crystal & symmetry & method & formation energy from the elements [eV/atom] \\
\hline
NbAg₃Br₂Cl₆ & C2/m & r²SCAN+rVV10 & -1.0 \\
AlTlF₄ & I4/mcm & r²SCAN & -3.3 \\